compound	system	method	remark	result
Al interface diffusion at the Cu(111) ∥ Mo(110) CSL interface	10:8 surface cells in registry, relative rotation 5.3°, molybdenum strained by 0.3% and -1.7%	RPBE	the same calculation in r2SCAN missed its lab check; an idealized interface	Q ∥ [$\bar{1}$01] (incl. any defect formation) 1.66 eV; Q ∥ [1$\bar{2}$1] (incl. any defect formation) 1.59 eV; change in diffusion activation energy from bulk to boundary (direction of lowest activation energy) -0.04 eV; Q$_{gb}$,min − Q$_{bulk}$ + E$_{seg}$ -0.33 eV
Si diffusion along the coincidence interface of Ru(0001) with Ti-terminated TiN(111)	matched at 16:13 surface cells, rotated by 13.9°, TiN strained by 0.3% and 0.3%	r²SCAN	this method missed its lab check; an idealized interface	Q ∥ [2$\bar{1}$$\bar{1}$0] (incl. any defect formation) 3.55 eV; Q ∥ [01$\bar{1}$0] (incl. any defect formation) 3.55 eV; change in diffusion activation energy from bulk to boundary (direction of lowest activation energy) -0.77 eV; Q$_{gb}$,min − Q$_{bulk}$ + E$_{seg}$ -1.38 eV